Computed values

compound  system  theory  remark  quadrupole coupling C_Q of ¹⁷O [MHz]
amorphous InGaZnO4 (cooled at 270 K/ps)  O atom (bonded to 2 In, 1 Ga and 1 Zn; to 1 In, 1 Ga and 1 Zn without the defect; 3.81 Å from the defect) at an O vacancy (charge 0; the missing O was bonded to 1 In, 1 Ga and 2 Zn; nearest metals In at 1.6 Å, Zn at 1.8 Å, Ga at 2.3 Å, Zn at 2.8 Å and Ga at 3.4 Å)  HSE06 on r2SCAN geometries  such values missed their lab check; a learned potential made the glass  -3.38